DFT results

Q: What does MACE-MPA-0 (machine-learned potential) give for Li2Ga2TaVS8 (space group C2/m, No. 12) (remark: doubtful: the cell and its end members may not have kept one structure)?
A: The mixing energy relative to LiGaVS4 and LiGaTaS4 in the Imma structure is -18.65 meV per atom.